First-principles data

Q: What does PBE0-D3(BJ) give for the gas-phase reaction Ti(NMe2)4(CO) → Ti(NMe2)4 + CO (remark: a ligand is only loosely held)?
A: The interatomic distance from titanium to the carbon atom of the leaving ligand in the reactant is 3.462 Å, the total Wiberg-Mayer bond order to the leaving ligand is 0.03, the q_Bader(LG), reactant (LG = leaving group) is -0.03 e and the electronic bond dissociation energy without fragment relaxation is 19 kJ mol⁻¹.